PBEsol gives BaTiO₃ (perovskite, 8 f.u. cell, 3 Y in place of Ba, 3 Al in place of Ti) (one quasi-random cell, stress-free) (remark: not checked against measurements) an energy relative to 0.625 perovskite BaTiO3 + 0.375 perovskite YAlO3 of 383.3 meV per formula unit.